Computed values

Compound, Symmetry, System, Functional, Remark, Result
LiSbTe2, R-3m, -, r²SCAN+rVV10, -, volume 28.1 Å³/atom
(101) ZrNiGe surface, Pnma, -, "the study of a molecule's splitting in DFT (r²SCAN, on a path from the gas that only a learned potential relaxed)", on (101), barrier to splitting gaseous H2 in r2SCAN 0 eV
CsNdTe2, R-3m, -, r²SCAN+rVV10, -, formation energy -1.69 eV/atom
(0001) HfTa3C2 surface, P-3m1, -, r2SCAN meta-GGA, -, work function 4.82 eV
(101) MgHf2N3 surface, Pnma, -, r2SCAN meta-GGA, -, surface energy 1.76 J/m2
Sc3Ir5Si2, P4/mbm, (111) surface, r2SCAN meta-GGA, -, surface energy 2.14 J/m2
La3SnO6, R-3, La-site Na (Na_La), "the study of a defect (r²SCAN, against HSE06's band edges)", -, "defect's formation energy in mid-gap, under the growth that favours it -0.67 eV; defect's formation energy in mid-gap on its cheapest site, under the growth that favours it -0.67 eV"
HgIn2S4 thiospinel, -, -, r2SCAN meta-GGA, -, energy of the cheapest swap of two unlike atoms 0.79 eV
Sr2Au6Zn3, R-3c, neutral Zn vacancy, r2SCAN meta-GGA, -, change of the net moment by a vacancy 0.00 μB
NaAu31S16, R-3m, -, B3LYP, -, theoretical band gap 3.24 eV
CaIn2GeN4, I-42m, -, HSE06 hybrid DFT, -, theoretical least direct gap 1.85 eV; theoretical band gap with spin-orbit coupling 1.80 eV
B20 CoSi, P213, slab: large, r2SCAN meta-GGA, −0.26 eV on another face, adsorption energy of H2O by r2SCAN -0.71 eV
stannite Cu2MgSnSe4, -, -, r2SCAN meta-GGA, -, volume 24.0 Å³/atom
Pb2CdO2I2, C2/m, -, r²SCAN+rVV10, -, volume 25.4 Å³/atom
Sr2Pd6Ge, C2/m, -, r2SCAN meta-GGA, -, shear modulus 35 GPa; Young's modulus 94 GPa
Bi7ScGe6O24, R3, -, r²SCANh, -, theoretical band gap 4.89 eV
Mo2As3, C2/m, -, r2SCAN meta-GGA, -, formation energy -0.30 eV/atom
(112) LaPd2Ga2 surface, P4/nmm, -, r2SCAN meta-GGA, -, adsorption energy of whole H2S in r2SCAN -0.69 eV
Cu2In2TeS3, C2, Cl interstitial (Cl_i), "r²SCAN, against HSE06's band edges", -, "defect's donor level, below the conduction-band bottom 0.51 eV; defect's acceptor level, above the valence-band top 0.78 eV; defect's deepest level, from the nearer band edge 0.51 eV"
(40-1) In3Se2S2 surface, C2/m, -, r2SCAN meta-GGA, -, surface energy 0.21 J/m2
(103) Cr5B3 surface, I4/mcm, spin polarisation off, r2SCAN meta-GGA, -, surface energy 3.77 J/m2
Mg2Rh3Ga, Cmmm, (010) surface, RPBE, -, adsorption energy of O by RPBE -0.01 eV; adsorption energy of CO by RPBE -1.93 eV; adsorption energy of O less that of CO by RPBE 1.92 eV
Ag8Rh7SbS16, Cm, -, r²SCANh, -, magnetic moment 0.00 μB/atom
(211) fcc Ir surface, -, -, r2SCAN meta-GGA, -, surface energy 3.01 J/m2